amorphous SiO2 surface bearing 4.1 OH groups per nm², reaction O-[C3H9Si]* + MoO2Cl2 → O-MoO2Cl* + [C3H9Si]Cl at a full inhibitor layer of hexamethyldisilazane (bound by SiMe3(NHSiMe3) + H* → SiC3H9* + SiC3H11N; 2.8 per nm²), less one molecule per cell,, supercell area of 1.45 nm² by HSE06-D3(BJ)//r²SCAN+rVV10 (remark: not checked against measurements; one patch of a glass that a learned potential made; the slab has a lower form) -> saddle-point energy relative to the isolated reactants 0.97 eV, surface reaction barrier starting from the adsorbed state 1.64 eV, energy change of reaction from isolated reactants to adsorbed products -0.45 eV, energy of the separated products relative to the separated reactants 0.24 eV